First-principles data

Al₄NiCe (001) (Cmcm), top layer Al, then Al and CeNiAl and, on the other side, top layer Al, then CeNiAl | r2SCAN meta-GGA | mean surface excess energy per unit area: 1.64 J/m2 | mean direction-averaged surface stress (tensile positive): 0.9 N/m
Fe₁₁Si (001) (Cmmm), top layer Fe₂Si, then 3 Fe and, on the other side, top layer 3 Fe, then 3 Fe and 3 Fe | r2SCAN meta-GGA | mean surface excess energy per unit area: 2.27 J/m2 | mean direction-averaged surface stress (tensile positive): 1.7 N/m
rhombohedral lithium niobate (10-11) (R3c), top layer a half-occupied layer of O, then O and Nb and, on the other side, top layer a half-occupied layer of O, then Li | r2SCAN meta-GGA | mean surface excess energy per unit area: 1.38 J/m2 | mean direction-averaged surface stress (tensile positive): -1.0 N/m
Cu₃Mn (101) (I4/mmm), top layer a half-occupied layer of Cu, then Mn and, on the other side, top layer a half-occupied layer of Cu, then Cu and Cu | r2SCAN meta-GGA | mean surface excess energy per unit area: 1.87 J/m2 | mean direction-averaged surface stress (tensile positive): 1.4 N/m
Zn₄MgY₃ (0001) (R-3m), top layer Mg, then Zn and, on the other side, top layer Zn, then Y | r2SCAN meta-GGA | mean surface excess energy per unit area: 1.23 J/m2 | mean direction-averaged surface stress (tensile positive): -0.2 N/m
C15 Laves phase Pd₂Ba (111) (Fd-3m), top layer Pd, then Ba and, on the other side, top layer Ba, then 3 Pd | r2SCAN meta-GGA | mean surface excess energy per unit area: 0.85 J/m2 | mean direction-averaged surface stress (tensile positive): 2.1 N/m
Ru₃Ba₆O₁₄ (01-11) (P3), top layer Ba, then O | r2SCAN meta-GGA | mean surface excess energy per unit area: 0.41 J/m2 | mean direction-averaged surface stress (tensile positive): 0.2 N/m
CuNiBaAs₂ (101) (I-4m2), top layer a half-occupied layer of Ba, then Ni and, on the other side, top layer a half-occupied layer of Ba, then Cu | r2SCAN meta-GGA | mean surface excess energy per unit area: 0.75 J/m2 | mean direction-averaged surface stress (tensile positive): 0.8 N/m